DFT results

CH$_{3}$ adsorbed on a (0001) ruthenium surface already carrying 1.9 ethylcyclopentadienyl ligands per square nanometer, surface cell area 1.59 nm² by rev-vdW-DF2 (remark: this method missed its lab check on clean surfaces; the clean surface's cell may differ in width) => weakening of adsorption relative to the clean surface (positive if weaker) 0.25 eV
O atom adsorbed on Mo(110) at an O precoverage of 11.4 nm⁻², surface cell area 1.75 nm² by r2SCAN+rVV10//rev-vdW-DF2 (remark: the same calculation in rev-vdW-DF2 missed its lab check on clean surfaces; the layer rearranges into a lower form than its reference; the clean surface's cell may differ in width) => weakening of adsorption relative to the clean surface (positive if weaker) 0.80 eV